crystal; symmetry; case; theory; remark; result
TiC; Fm-3m; dissolved Zn, rich limits set by the pure elements or spontaneous vacancies, ignoring other compounds; r2SCAN; this method missed its lab check; "Q (V_C mechanism, equilibrium, Ti-rich, from the most stable site) 2.76 eV; Q (V_C mechanism, equilibrium, C-rich, from the most stable site) 3.56 eV"
zirconium monocarbide; Fm3̄m; dissolved Cu, Δμi ≤ 0 and vacancy E_f ≥ 0 as the only bounds on the rich limits, no limits from other compounds; r2SCAN; this method missed its lab check; "Q (V_C mechanism, equilibrium, Zr-rich, from the most stable site) 2.92 eV; Q (V_C mechanism, equilibrium, C-rich, from the most stable site) 4.06 eV"
tungsten carbide; P6̄m2; dissolved Ag, Δμi ≤ 0 and vacancy E_f ≥ 0 as the only bounds on the rich limits, no limits from other compounds; r2SCAN; "this method missed its lab check; this route is in doubt"; "Q (V_C mechanism, equilibrium, W-rich, from the most stable site) 9.24 eV; Q (V_C mechanism, equilibrium, C-rich, from the most stable site) 10.62 eV"
molybdenum monocarbide; P6̄m2; dissolved Ru, Δμi ≤ 0 and vacancy E_f ≥ 0 as the only bounds on the rich limits, no limits from other compounds; optB86b-vdW on r2SCAN geometries; "the same calculation in r2SCAN missed its lab check; may not be converged with the cell's size; this route is in doubt"; "Q (V_C mechanism, equilibrium, Mo-rich, from the most stable site) 8.75 eV; Q (V_C mechanism, equilibrium, C-rich, from the most stable site) 10.10 eV"